Simulation summary

When the tetragonal (P42/nmc) phase of Hf$_{0.5}$Zr$_{0.5}$O$_2$ doped with Y on 12.5% of cation sites, with 3.12% of the O sites vacant for charge compensation (cell and ions relaxed to zero stress, single Hf$_{14}$Zr$_{14}$Y$_4$O$_{62}$ SQS cell) is calculated with HSE06 (remark: the same calculation in r2SCAN+rVV10 missed its lab check; the tetragonal cell is distorted, and is tetragonal only on average), the mean static permittivity (at fixed strain) is 33.9, the lowest principal static permittivity (at fixed strain) is 24.1, the middle principal static permittivity (at fixed strain) is 33.9 and the highest principal static permittivity (at fixed strain) is 43.7.

When polar orthorhombic Hf$_{0.5}$Zr$_{0.5}$O$_2$ with Ti substituting for 3.12% of the cations (cell and ions relaxed to zero stress, single Zr$_{16}$Hf$_{15}$TiO$_{64}$ SQS cell) is calculated with r²SCAN+rVV10, the mean static permittivity (at fixed strain) is 24.1, the static permittivity along the long axis a (at fixed strain) is 21.0, the static permittivity along b (at fixed strain) is 26.2 and the static permittivity along the polar axis c (at fixed strain) is 25.2.

When O-deficient t-ZrO$_2$ (P42/nmc) with 1.56% of O sites vacant and uncompensated (constrained to polar-phase (111) (ε$_{biaxial}$ = 0%), own most stable orientation, Zr$_{32}$O$_{63}$ per cell) is calculated with r²SCAN+rVV10 (remark: this method missed its lab check), the mean static permittivity (at fixed strain) is 48.9, the static permittivity normal to the film (at fixed strain, with its fourfold axis at about 55° to the film's normal) is 49.9, the lowest principal static permittivity (at fixed strain) is 18.3, the middle principal static permittivity (at fixed strain) is 61.3 and the highest principal static permittivity (at fixed strain) is 67.0.

When monoclinic (P21/c) Hf0.5Zr0.5O2 with Ca on 6.25% of the cation sites and compensating vacancies on 3.12% of the O sites (clamped to the polar phase's (111) plane at +2% biaxial strain, in its own lowest orientation, one quasi-random Hf15Zr15Ca2O62 cell) is calculated with LDA (remark: not checked against measurements), the mean static permittivity (at fixed strain) is 18.9, the static permittivity normal to the film (at fixed strain, with its long axis at about 55° to the film's normal, its twofold axis at about 55° to the film's normal and the normal within its obtuse angle) is 19.6, the mean optical permittivity is 5.15, the lowest principal static permittivity (at fixed strain) is 16.4, the middle principal static permittivity (at fixed strain) is 19.8 and the highest principal static permittivity (at fixed strain) is 20.6.

When polar orthorhombic (Pca21) ZrO2 with Ge on 3.12% of the cation sites and uncompensated vacancies on 3.12% of the O sites (stress-free, one quasi-random Zr31GeO62 cell) is calculated with LDA (remark: not checked against measurements), the mean static permittivity (at fixed strain) is 25.2, the mean optical permittivity is 5.81, the static permittivity along the long axis a (at fixed strain) is 21.2, the static permittivity along b (at fixed strain) is 27.4 and the static permittivity along the polar axis c (at fixed strain) is 26.9.

We ran PBEsol on 3.12 cat.% La + 3.12 cat.% Y co-doped tetragonal Hf$_{0.5}$Zr$_{0.5}$O$_2$ (P42/nmc) with compensating O vacancies on 1.56% of O sites (cell and ions relaxed to zero stress, single Hf$_{15}$Zr$_{15}$LaYO$_{63}$ SQS cell) (remark: the same calculation in r2SCAN+rVV10 missed its lab check; the tetragonal cell is distorted, and is tetragonal only on average; the cell is held, and may deform if free; linear only in small fields; the atoms moved further after the cell was relaxed, which leaves some stress) and found that its mean static permittivity (at fixed strain) is 42.2, its lowest principal static permittivity (at fixed strain) is 22.3, its middle principal static permittivity (at fixed strain) is 47.1 and its highest principal static permittivity (at fixed strain) is 57.1.

When the tetragonal (P42/nmc) phase of HfO$_2$ doped with Gd on 12.5% of cation sites, with 3.12% of the O sites vacant for charge compensation (film constrained in plane to the (111) net of the polar phase, biaxially strained by -2%, own lowest-energy orientation, alloy modeled by one Hf$_{28}$Gd$_4$O$_{62}$ SQS) is calculated with r2SCAN (remark: the same calculation in r2SCAN+rVV10 missed its lab check; the tetragonal cell is distorted, and is tetragonal only on average), the mean static permittivity (at fixed strain) is 30.9, the static permittivity normal to the film (at fixed strain, with its fourfold axis at about 55° to the film's normal) is 33.7, the lowest principal static permittivity (at fixed strain) is 26.0, the middle principal static permittivity (at fixed strain) is 29.8 and the highest principal static permittivity (at fixed strain) is 36.8.

When tetragonal (P42/nmc) ZrO$_2$ co-doped with 6.25 at.% Y and 6.25 at.% Ta (cation basis) (film constrained in plane to the (001) net of the polar phase, biaxially strained by -2%, own lowest-energy orientation, alloy modeled by one Zr$_{28}$Y$_2$Ta$_2$O$_{64}$ SQS) is calculated with r²SCAN+rVV10 (remark: this method missed its lab check), the mean static permittivity (at fixed strain) is 45.1, the static permittivity normal to the film (at fixed strain, with its fourfold axis along the film's normal) is 21.1, the lowest principal static permittivity (at fixed strain) is 21.0, the middle principal static permittivity (at fixed strain) is 53.2 and the highest principal static permittivity (at fixed strain) is 61.2.

We ran r²SCAN+rVV10 on polar o-HfO$_2$ with 18.8% of the cations replaced by Sc and 4.69% of the O sites left vacant as compensation (cell and ions relaxed to zero stress, single Hf$_{26}$Sc$_6$O$_{61}$ SQS cell) (remark: the polar phase is strongly distorted; a more distorted form of the stress-free polar phase is lower) and found that its mean static permittivity (at fixed strain) is 26.0, its static permittivity along the long axis a (at fixed strain) is 20.0, its static permittivity along b (at fixed strain) is 23.4 and its static permittivity along the polar axis c (at fixed strain) is 34.5.

We ran PBEsol on ZrO$_2$ (T phase, P42/nmc symmetry) (on a (101) polar-phase template at 0% epitaxial strain, each phase in its own minimum-energy orientation) (remark: the same calculation in r2SCAN+rVV10 missed its lab check) and found that its mean static permittivity (at fixed strain) is 50.6, its static permittivity normal to the film (at fixed strain, with its fourfold axis at about 45° to the film's normal) is 43.0, its lowest principal static permittivity (at fixed strain) is 19.4, its middle principal static permittivity (at fixed strain) is 64.6 and its highest principal static permittivity (at fixed strain) is 67.9.

We ran LDA on Lu-doped monoclinic ZrO$_2$ (P21/c) with Lu on 6.25% of cation sites and charge-compensating vacancies on 1.56% of O sites (film constrained in plane to the (111) net of the polar phase, biaxially strained by +2%, own lowest-energy orientation, alloy modeled by one Zr$_{30}$Lu$_2$O$_{63}$ SQS) (remark: not checked against measurements) and found that its mean static permittivity (at fixed strain) is 20.3, its static permittivity normal to the film (at fixed strain, with its long axis at about 55° to the film's normal, its twofold axis at about 55° to the film's normal and the normal within its obtuse angle) is 20.6, its mean optical permittivity is 5.38, its lowest principal static permittivity (at fixed strain) is 17.6, its middle principal static permittivity (at fixed strain) is 21.1 and its highest principal static permittivity (at fixed strain) is 22.3.

When monoclinic (P21/c) HfO2 with Si on 6.25% of the cation sites, with the dopants filling adjacent cation planes in turn, normal to the polar phase's c axis (stress-free, Hf30Si2O64 cell) is calculated with PBEsol, the mean static permittivity (at fixed strain) is 18.8, the lowest principal static permittivity (at fixed strain) is 15.8, the middle principal static permittivity (at fixed strain) is 18.8 and the highest principal static permittivity (at fixed strain) is 21.8.

When a rutile cell of 8 TiO$_2$ formula units with 2 Ti replaced with Al and 1 O atom removed (T = 0 K, single domain, strain fixed at the zero-stress geometry, most favorable configuration found, SG Cm, ideal rutile cell axes, a ≤ b) is calculated with LDA (remark: the same calculation in r2SCAN+rVV10 missed its lab check; a lower form of the rutile cell exists; undoped rutile TiO2 comes out much too soft), the mean static permittivity is 43.3, the static permittivity along a is 31.3, the static permittivity along b is 31.3 and the static permittivity along c is 67.1.

When P21/c-phase ZrO$_2$ with 12.5% of cation sites Al, 6.25% of cation sites Ge and 3.12% of O sites vacant to compensate charge (cell and ions relaxed to zero stress, single Zr$_{26}$Al$_4$Ge$_2$O$_{62}$ SQS cell) is calculated with HSE06, the mean static permittivity (at fixed strain) is 19.3, the lowest principal static permittivity (at fixed strain) is 16.9, the middle principal static permittivity (at fixed strain) is 19.7 and the highest principal static permittivity (at fixed strain) is 21.3.

We ran LDA on an anatase cell of 8 TiO$_2$ units with 1 Sr and 2 Ta occupying Ti positions (most stable configuration found, cell and ions fully relaxed, P1 symmetry, ideal anatase axes (a ≤ b), single-domain response at fixed strain, T = 0 K) (remark: the same calculation in r2SCAN+rVV10 missed its lab check; the cell is polar, so this may be a frozen ferroelectric's response) and found that its mean static permittivity is 35.1, its static permittivity along a is 34.1, its static permittivity along b is 48.6 and its static permittivity along c is 22.6.

When Ca-doped monoclinic HfO$_2$ (P21/c) with Ca on 3.12% of cation sites and charge-compensating vacancies on 1.56% of O sites (film constrained in plane to the (001) net of the polar phase, biaxially strained by +3%, own lowest-energy orientation, alloy modeled by one Hf$_{31}$CaO$_{63}$ SQS) is calculated with LDA (remark: not checked against measurements), the mean static permittivity (at fixed strain) is 17.5, the static permittivity normal to the film (at fixed strain, with its long axis in the film's plane and its twofold axis in the film's plane) is 19.3, the mean optical permittivity is 4.89, the lowest principal static permittivity (at fixed strain) is 15.0, the middle principal static permittivity (at fixed strain) is 18.3 and the highest principal static permittivity (at fixed strain) is 19.4.

When Sc-doped monoclinic Hf$_{0.5}$Zr$_{0.5}$O$_2$ (P21/c) with Sc on 12.5% of cation sites and charge-compensating vacancies on 3.12% of O sites (cell and ions relaxed to zero stress, single Hf$_{14}$Zr$_{14}$Sc$_4$O$_{62}$ SQS cell) is calculated with r²SCAN+rVV10, the mean static permittivity (at fixed strain) is 17.8, the lowest principal static permittivity (at fixed strain) is 15.3, the middle principal static permittivity (at fixed strain) is 18.7 and the highest principal static permittivity (at fixed strain) is 19.5.

We ran HSE06 on 12.5 cat.% Gd + 6.25 cat.% Ce co-doped tetragonal Hf$_{0.5}$Zr$_{0.5}$O$_2$ (P42/nmc) with compensating O vacancies on 3.12% of O sites (cell and ions relaxed to zero stress, single Hf$_{13}$Zr$_{13}$Gd$_4$Ce$_2$O$_{62}$ SQS cell) (remark: the same calculation in r2SCAN+rVV10 missed its lab check; the tetragonal cell is distorted, and is tetragonal only on average; nearer to cubic than to tetragonal) and found that its mean static permittivity (at fixed strain) is 28.1, its lowest principal static permittivity (at fixed strain) is 26.3, its middle principal static permittivity (at fixed strain) is 28.1 and its highest principal static permittivity (at fixed strain) is 29.8.

When Mg-doped monoclinic Hf$_{0.5}$Zr$_{0.5}$O$_2$ (P21/c) with Mg on 6.25% of cation sites and charge-compensating vacancies on 3.12% of O sites (film constrained in plane to the (001) net of the polar phase, biaxially strained by -2%, own lowest-energy orientation, alloy modeled by one Hf$_{15}$Zr$_{15}$Mg$_2$O$_{62}$ SQS) is calculated with r2SCAN (remark: not checked against measurements), the mean static permittivity (at fixed strain) is 17.3, the static permittivity normal to the film (at fixed strain, with its long axis along the film's normal and its twofold axis in the film's plane) is 15.5, the mean optical permittivity is 4.58, the lowest principal static permittivity (at fixed strain) is 15.2, the middle principal static permittivity (at fixed strain) is 18.2 and the highest principal static permittivity (at fixed strain) is 18.4.

We ran HSE06 on Eu-doped monoclinic HfO$_2$ (P21/c) with Eu on 6.25% of cation sites and charge-compensating vacancies on 1.56% of O sites (cell and ions relaxed to zero stress, single Hf$_{30}$Eu$_2$O$_{63}$ SQS cell) and found that its mean static permittivity (at fixed strain) is 17.0, its lowest principal static permittivity (at fixed strain) is 14.6, its middle principal static permittivity (at fixed strain) is 17.4 and its highest principal static permittivity (at fixed strain) is 18.9.

We ran PBEsol on the tetragonal (P42/nmc) phase of Hf$_{0.5}$Zr$_{0.5}$O$_2$ doped with Dy on 12.5% of cation sites, with 3.12% of the O sites vacant for charge compensation (cell and ions relaxed to zero stress, single Hf$_{14}$Zr$_{14}$Dy$_4$O$_{62}$ SQS cell) (remark: the same calculation in r2SCAN+rVV10 missed its lab check; the tetragonal cell is distorted, and is tetragonal only on average; nearer to cubic than to tetragonal) and found that its mean static permittivity (at fixed strain) is 31.8, its lowest principal static permittivity (at fixed strain) is 26.9, its middle principal static permittivity (at fixed strain) is 33.2 and its highest principal static permittivity (at fixed strain) is 35.4.

When polar orthorhombic (Pca21) Hf0.5Zr0.5O2 with Gd on 6.25% of the cation sites and compensating vacancies on 1.56% of the O sites ((001) film at +1% biaxial strain, one quasi-random Hf15Zr15Gd2O63 cell) is calculated with LDA (remark: not checked against measurements), the mean static permittivity (at fixed strain) is 23.8, the static permittivity normal to the film (at fixed strain) is 24.8, the mean optical permittivity is 5.26, the static permittivity along the long axis a (at fixed strain) is 20.8, the static permittivity along b (at fixed strain) is 25.9 and the static permittivity along the polar axis c (at fixed strain) is 24.8.

We ran r²SCAN+rVV10 with PBEsol's Born charges and ε∞ on Ruddlesden-Popper Ba2ZrO4 ((001) film at -2% biaxial strain, space group I4/mmm, the ideal Ruddlesden-Popper cell's axes a ≤ b, single domain at 0 K and fixed strain) (remark: not checked against measurements) and found that its mean static permittivity is 27.5, its static permittivity normal to the film is 22.5, its static permittivity along a is 30.0, its static permittivity along b is 30.0 and its static permittivity along c is 22.5.

We ran r2SCAN on Sr-doped monoclinic HfO$_2$ (P21/c) with Sr on 6.25% of cation sites and charge-compensating vacancies on 3.12% of O sites (film constrained in plane to the (001) net of the polar phase, biaxially strained by +2%, own lowest-energy orientation, alloy modeled by one Hf$_{30}$Sr$_2$O$_{62}$ SQS) (remark: not checked against measurements) and found that its mean static permittivity (at fixed strain) is 18.1, its static permittivity normal to the film (at fixed strain, with its long axis in the film's plane and its twofold axis in the film's plane) is 19.7, its mean optical permittivity is 4.42, its lowest principal static permittivity (at fixed strain) is 15.7, its middle principal static permittivity (at fixed strain) is 18.6 and its highest principal static permittivity (at fixed strain) is 19.9.